Simulation summary

[DFT-HSE06] K2LiScF6 (space group P-3m1, no. 164): energy of formation = -3.41 eV/atom
[r2SCAN+U+rVV10] MnThI6 (space group P-31c, no. 163) (remark: the magnetic order is undecided): largest atomic moment = 4.63 μB, magnetisation = 0.00 T, lead of parallel spins over the best other order = 0.0 meV per magnetic atom